Calculated properties

tetragonal (P42/nmc) ZrO2 with uncompensated vacancies on 1.56% of the O sites, clamped to the polar phase's (001) plane at -2% biaxial strain, in its own lowest orientation, Zr32O63 cell / r2SCAN (remark: not checked against measurements) / smallest pseudocubic lattice constant: 4.971 Å / intermediate pseudo-cubic cell parameter: 5.130 Å / largest of the three pseudocubic cell lengths: 5.178 Å
HfO2, polar orthorhombic phase (Pca21), coherent with the (001) plane of the polar phase at +3% biaxial strain, in its own most stable orientation / r²SCAN+rVV10 (remark: not checked against measurements) / smallest pseudocubic lattice constant: 4.929 Å / intermediate pseudo-cubic cell parameter: 5.169 Å / largest of the three pseudocubic cell lengths: 5.388 Å
yttrium- and fluorine-doped tetragonal Hf0.5Zr0.5O2 (space group P42/nmc) with Y on 6.25% of the cation sites and F on 3.12% of the anion sites, zero pressure, one Hf15Zr15Y2O62F2 SQS / r²SCAN+rVV10 (remark: not checked against measurements) / smallest pseudocubic lattice constant: 5.085 Å / intermediate pseudo-cubic cell parameter: 5.094 Å / largest of the three pseudocubic cell lengths: 5.199 Å
Mg-doped monoclinic ZrO2 (P21/c) with Mg on 3.12% of cation sites and charge-compensating vacancies on 1.56% of O sites, in-plane lattice fixed to the polar phase's (111) plane at 0% biaxial strain, most stable orientation of this phase, one Zr31MgO63 special quasirandom structure / r²SCAN+rVV10 (remark: not checked against measurements; the monoclinic phase is strongly distorted) / smallest pseudocubic lattice constant: 5.096 Å / intermediate pseudo-cubic cell parameter: 5.183 Å / largest of the three pseudocubic cell lengths: 5.378 Å